PBE+D3(BJ) run on VAuO₂ (space group R3̄m), +0.75% [0001] uniaxial strain (remark: doubtful) finished: unit cell dimension c = 23.50 angstrom
GGA-PBE run on NiAs-type PdSb, +3% isotropic strain within the (101̄0) plane finished: unit cell dimension c = 5.862 angstrom, mass per unit volume = 8.794 g/cc, mean nearest-neighbour distance = 2.780 angstrom, d_min(Sb–first shell) = 2.780 angstrom, distance from antimony to the furthest atom in its first coordination sphere = 2.805 angstrom, ε_zz (z normal to the (101̄0) plane) = -3.706 %; vs lab value: unstrained PdSb (NiAs type, P63/mmc): a = 4.07, c = 5.582 Å; unstrained PdSb (sudburyite, P63/mmc): density 9.37 g/cm³ (directly measured)
GGA-PBE run on SnPbCl₄ (space group R3̄m), -1.2% isotropic strain within the (112̄0) plane finished: unit cell dimension c = 24.00 angstrom, mass per unit volume = 4.541 g/cc, mean nearest-neighbour distance = 2.994 angstrom, d_min(Sn–first shell) = 2.982 angstrom, distance from tin to the furthest atom in its first coordination sphere = 3.040 angstrom, ε_zz (z normal to the (112̄0) plane) = 1.432 %
GGA-PBEsol run on tetragonal HfO₂, -2.4% isotropic strain within the (100) plane finished: unit cell dimension c = 5.008 angstrom, mass per unit volume = 11.12 g/cc, mean nearest-neighbour distance = 2.058 angstrom, d_min(O–first shell) = 2.045 angstrom, distance from oxygen to the furthest atom in its first coordination sphere = 2.085 angstrom, ε_zz (z normal to the (100) plane) = 1.956 %; vs lab value: unstrained HfO2 (phase not stated): density 10.2 g/cm³
GGA-PBEsol run on GaCuBaP₂ (space group I4̄m2), -0.5% [100] uniaxial strain finished: unit cell dimension c = 13.02 angstrom, mass per unit volume = 5.622 g/cc, mean nearest-neighbour distance = 2.594 angstrom, d_min(Ga–first shell) = 2.421 angstrom, distance from gallium to the furthest atom in its first coordination sphere = 2.427 angstrom
PBE+D3(BJ) run on SnMgO₂ (space group P4mm) (remark: doubtful) finished: unit cell dimension c = 4.576 angstrom
GGA-PBEsol run on ordered Sn₀.₂Si₀.₈C (space group R3m), -1.6% [11̄00] uniaxial strain finished: unit cell dimension c = 39.23 angstrom, mass per unit volume = 4.285 g/cc, mean nearest-neighbour distance = 1.897 angstrom, d_min(Sn–first shell) = 2.047 angstrom, distance from tin to the furthest atom in its first coordination sphere = 2.190 angstrom, average lateral strain = 0.276 %
GGA-PBE run on MoTiSr₃O₇ (space group I4mm), +1% isotropic strain within the (100) plane finished: unit cell dimension c = 20.98 angstrom, mass per unit volume = 5.271 g/cc, mean nearest-neighbour distance = 2.138 angstrom, d_min(O–first shell) = 1.958 angstrom, distance from oxygen to the furthest atom in its first coordination sphere = 2.103 angstrom, ε_zz (z normal to the (100) plane) = -0.562 %
GGA-PBE run on Au₅Sb (space group R32) (remark: doubtful) finished: unit cell dimension c = 14.20 angstrom
GGA-PBEsol run on ordered Sc₀.₅In₀.₂₅Al₀.₂₅N (space group I4̄m2), -0.8% isotropic strain within the (100) plane finished: unit cell dimension c = 8.674 angstrom, mass per unit volume = 5.500 g/cc, mean nearest-neighbour distance = 2.114 angstrom, d_min(In–first shell) = 2.220 angstrom, distance from indium to the furthest atom in its first coordination sphere = 2.258 angstrom, ε_zz (z normal to the (100) plane) = 0.650 %
GGA-PBEsol run on Nb₃Hf₅C₈ (space group P4/mmm), -0.75% isotropic strain within the (100) plane finished: unit cell dimension c = 18.04 angstrom, mass per unit volume = 11.33 g/cc, mean nearest-neighbour distance = 2.234 angstrom, d_min(Nb–first shell) = 2.194 angstrom, distance from niobium to the furthest atom in its first coordination sphere = 2.269 angstrom, ε_zz (z normal to the (100) plane) = 0.424 %
GGA-PBE run on Zn3PbSn2P6 (space group P-4m2), -1.2% biaxial strain in the (100) plane finished: unit cell dimension c = 16.89 angstrom, mass per unit volume = 4.916 g/cc, mean nearest-neighbour distance = 2.428 angstrom, d_min(Pb–first shell) = 2.608 angstrom, distance from lead to the furthest atom in its first coordination sphere = 2.618 angstrom, ε_zz (z normal to the (100) plane) = 0.726 %